Calculations on the (010) surface of Co2SnGe (P21/c) (9.4 Å film) with r2SCAN meta-GGA yield an average distance from each atom to its closest neighbor of 2.359 Å, a geometric slab thickness excluding atomic radii of 8.564 Å and a shortest interatomic distance of 2.259 Å.
Calculations on a (010) slab of orthorhombic lead monoxide (PbO) (P212121, No. 19) (8.2 Å thick film) with HSE06 hybrid DFT yield an average distance from each atom to its closest neighbor of 2.208 Å and a shortest interatomic distance of 2.198 Å.
With r2SCAN meta-GGA, we obtain for tetragonal Sr2BiF2 (101) (I4/mmm, No. 139) (7.8 Å thick film) an average distance from each atom to its closest neighbor of 2.588 Å, a geometric slab thickness excluding atomic radii of 6.203 Å and a shortest interatomic distance of 2.352 Å.
With HSE06 hybrid DFT, we obtain for the (11-20) surface of Sr2CN2F2 (P-3m1) (8.0 Å film) an average distance from each atom to its closest neighbor of 1.900 Å, a geometric slab thickness excluding atomic radii of 6.054 Å and a shortest interatomic distance of 1.225 Å.
Calculations on a (001) slab of monoclinic lanthanum orthoantimonate (LaSbO4) (C2/c, No. 15) (8.2 Å thick film) with HSE06 hybrid DFT yield an average distance from each atom to its closest neighbor of 2.017 Å, a geometric slab thickness excluding atomic radii of 7.543 Å and a shortest interatomic distance of 1.886 Å.
With r2SCAN meta-GGA, we obtain for tetragonal FePt4Ni3 (100) (I4/mmm, No. 139) (5.7 Å thick film) an average distance from each atom to its closest neighbor of 2.587 Å, a geometric slab thickness excluding atomic radii of 3.876 Å and a shortest interatomic distance of 2.559 Å.
Calculations on monoclinic LuBiO4 (001) (P21/c, No. 14) (7.6 Å thick film) with r2SCAN meta-GGA yield an average distance from each atom to its closest neighbor of 2.086 Å, a geometric slab thickness excluding atomic radii of 6.627 Å and a shortest interatomic distance of 2.021 Å.
Calculations on orthorhombic Ti2NbIn (001) (Cmcm, No. 63) (7.1 Å thick film) with r2SCAN meta-GGA yield an average distance from each atom to its closest neighbor of 2.723 Å, a geometric slab thickness excluding atomic radii of 4.977 Å and a shortest interatomic distance of 2.648 Å.
Calculations on tetragonal SrRuGe3 (100) (I4mm, No. 107) (6.6 Å thick film) with r2SCAN meta-GGA yield an average distance from each atom to its closest neighbor of 2.599 Å, a geometric slab thickness excluding atomic radii of 4.645 Å and a shortest interatomic distance of 2.376 Å.
With r2SCAN meta-GGA, we obtain for hexagonal Hf4SnC2Se (11-20) (P-6m2, No. 187) (5.0 Å thick film) an average distance from each atom to its closest neighbor of 2.353 Å, a geometric slab thickness excluding atomic radii of 4.202 Å and a shortest interatomic distance of 2.154 Å.
With r2SCAN meta-GGA, we obtain for hexagonal PtPd3 (11-20) (P-6m2, No. 187) (5.5 Å thick film) an average distance from each atom to its closest neighbor of 2.633 Å, a geometric slab thickness excluding atomic radii of 4.069 Å and a shortest interatomic distance of 2.497 Å.
Calculations on tetragonal MgZrZn2 (110) (P4/mmm, No. 123) (10.9 Å thick film) with r2SCAN meta-GGA yield an average distance from each atom to its closest neighbor of 2.809 Å, a geometric slab thickness excluding atomic radii of 9.319 Å and a shortest interatomic distance of 2.775 Å.